DFT results

At the r2SCAN+rVV10 level, Pd7WSe16 (R-3) shows a cell volume per atom of 19.7 Å3/atom. According to r2SCAN+rVV10, ZnSb2F8 (C2/m) has a magnetic moment per atom of 0.00 μB/atom. At the r2SCAN+rVV10 level, NaPd2Te3 (P-3m1) shows a magnetic moment per atom of 0.00 μB/atom. According to r2SCAN meta-GGA, molybdenum digermanide (P6222) (nonmagnetic calculation) has a theoretical density of 8.88 g/cm^3, an E_coh of 4.51 eV/atom and a N(EF) of 0.07 per eV per atom. Experiment gives MoGe2 (β, MoSi2 type, I4/mmm) a density of 8.91 g/cm³ (X-ray). At the r2SCAN+rVV10 level, LiTlHPO3 (C2) shows a bulk modulus B0 of 30 GPa. According to r2SCAN meta-GGA, Pd4Cu5Ge (P4/m) has a magnetic moment per atom of 0.00 μB/atom. According to r2SCAN+rVV10, CuAlTeS (I212121) has a hydrogenic donor ionization energy ED of 41.4 meV, a donor Bohr radius of 18.5 Å and a static dielectric constant for point-charge screening of 9.4. According to r2SCAN meta-GGA, La5Pd2Sb (I4/mcm) has a heat of formation of -0.79 eV/atom. At the r2SCAN+rVV10 level, the (102) indium(III) antimonide surface (P4/nmm) shows a surface energy γ of 0.43 J m-2. At the r2SCAN meta-GGA level, ZrAuIn (F-43m) shows a heat of formation of -0.62 eV/atom. According to r2SCAN meta-GGA, the (310) Sc2Zn2In surface (P4/mbm) has a surface energy γ of 1.36 J m-2. According to r2SCAN+rVV10, Cu2SiS3 (Imm2) has a flatness of the equilibrium crystal shape of 1.12, a dominant facet family's share of the equilibrium crystal shape (ECS) area of 29 % and a Wulff-shape surface energy Σγ_hkl A_hkl/ΣA_hkl of 0.561 J m-2. At the r2SCAN meta-GGA level, the (101) ZrCuSn surface (Pnma) shows an adsorption energy of intact H2 (r²SCAN) of -0.55 eV. At the r2SCAN+rVV10 level, paraelectric SbSI (Pnma) shows a bulk modulus B0 of 22 GPa. According to the study of adsorption in HSE06+D4 (starting from r2SCAN's structures), the (110) chalcopyrite BeSnP2 surface has an energy change on oxygen adsorption using the HSE06 hybrid functional with Grimme's D4 dispersion of 0.00 eV, an energy change on sulfur adsorption using the HSE06 hybrid functional with Grimme's D4 dispersion of -0.52 eV and an oxygen adsorption energy minus sulfur adsorption energy using HSE06 with the D4 dispersion correction of 0.518 eV. At the r2SCAN+D4 level, SbS2 (C2/m) shows a magnetic moment per atom of 0.00 μB/atom. At the r2SCAN meta-GGA level, Ho5Ir3 (P63/mcm) shows an elastic shear modulus of 28 GPa and an E of 77 GPa. At the r2SCAN meta-GGA level, TbPt2CuGa2 (Cmmm) shows a bulk modulus B0 of 148 GPa. At the derived from a search for surface states (r2SCAN) level, Ba4Lu6O13 (Iba2) (remark: may differ on a face or cut of like energy) shows a semi-local surface gap normalised to the bulk value, Eg,surf/Eg,bulk of 95 %. At the r2SCAN+rVV10 level, Ca8Mn15SnSb16 (Cm) shows an elastic shear modulus of 19 GPa and an E of 50 GPa. According to HSE06 hybrid DFT, a neutral O vacancy defect in Tl2TiGe3O9 (P63/m) (O-rich) has an E_f of 3.04 eV. According to r2SCAN meta-GGA, the (110) surface of NdPt2Zn9 (I41/amd) (remark: perhaps lowered by a distortion) has a surface energy γ of 1.14 J m-2. According to r2SCAN+rVV10, the (211) HfCd7Sb16 surface (I222) (remark: perhaps lowered by a distortion) has a surface energy γ of 0.49 J m-2. According to r2SCAN+rVV10, Sr2BiFeSe5 (Pnma) has a heat of formation of -1.26 eV/atom. At the r2SCAN meta-GGA level, Ta2Al (I4/mcm) shows a heat of formation of -0.21 eV/atom. Experimentally, Ta2Al (P42/mnm) has a formation enthalpy of -34.2 kJ/mol, or -0.118 eV/atom (298 K, Knudsen effusion mass spectrometry). At the r2SCAN meta-GGA level, a neutral Sc vacancy defect in Sc2RuHg (P4/mmm) shows a ΔM_tot per vacancy of 0.00 μB. At the HSE06 hybrid DFT level, Sr4ZrTi3O12 (Pmmm) shows a cell volume per atom of 12.4 Å3/atom. According to r2SCAN meta-GGA, FeSi-type RhSn has a heat of formation of -0.46 eV/atom. According to r2SCAN meta-GGA, N at an interstitial site in hcp nickel has an E_bind (single N interstitial) of -0.50 eV, a ΔV on adding one N atom of 7.4 Å3 and a change in total cell magnetisation on addition of one nitrogen atom of -2 μB. According to RPBE, the (10-1) In5Sn2Bi5 surface (C2/m) has a work function Φ of 3.85 eV. According to r2SCANh, Zn8Ta7SbO28 (Cm) has a magnetic moment per atom of 0.00 μB/atom. According to r2SCAN meta-GGA, Ga2AlTe3 (C2/m) (anion: Te) has a reaction energy for hydrolysis to H2Te of -1.36 eV per H₂O.